DFT results

Compound & System & Theory & Remark & Result \\
\hline
hydroxylated monoclinic HfO2(-111), with 2.3 terminal OH and 2.3 bridging OH per nm² & reaction MoCl5 → MoCl4* + Cl*, 1.31 nm² cell & ωB97M-V//r2SCAN+rVV10 & r2SCAN+rVV10 missed its lab check on barriers; a higher saddle may lie on the way; an unconfirmed saddle; includes a rearrangement of the surface; other bonds change too; the saddle covers only part of the step; the saddle may be that of another motion & ΔE‡ (from the adsorbed state) 0.22 eV \\
pristine W(110) & HfCl4 adsorbed on a full inhibitor layer of pinacolborane (bound by HBpin → BC6H12O2* + ½ H2; 2.7 per nm²), less one molecule per cell,, 1.48 nm² periodic slab model & r2SCAN+rVV10 & the inhibitors move aside, over an unknown barrier & closest approach of the molecule's Cl to any surface W atom 2.49 Å; closest approach of the molecule's Hf to any surface W atom 2.68 Å; elevation of the precursor's Hf above the highest non-hydrogen atom of the undisturbed layer -3.0 Å; net Bader charge on the adsorbed molecule -0.79 e \\
disordered RuO2 adlayer on Ru(0001) with surface OH coverage of 3.8 per nm² (model of native RuOx on Ru) & tetrakis(dimethylamido)zirconium adsorbed, 1.57 nm² periodic slab model & rev-vdW-DF2//r2SCAN+rVV10 & not checked against measurements; includes a change of the surface's moments; includes a rearrangement of the surface; its electronic state is in doubt; one patch of a glass that a learned potential made & energy of molecular adsorption, with negative values meaning bound -3.10 eV \\
amorphous Al2O3 surface with an OH density of 7.2 nm⁻² & reaction O-H* + HfCl4 → O-HfCl3* + HCl at a full inhibitor layer of bis(dimethylamino)dimethylsilane (bound by SiMe2(NMe2)2 + H* → SiC4H12N* + C2H7N; 1.8 per nm²), 10 Pa gas pressure, 1.11 nm² cell & transition-state theory on r2SCAN+rVV10 & not checked against measurements; a lower path may exist; from a constrained structure, not a true saddle; one patch of a glass that a learned potential made; the separated products may be too high; the slab has a lower form; the top may be a constrained point on the way into the layer; with estimated vibrations & common logarithm of the net per-site reaction rate in s⁻¹ at 150 °C, competition from other reactions ignored -1.8; common logarithm of the net per-site reaction rate in s⁻¹ at 250 °C, competition from other reactions ignored 0.8 \\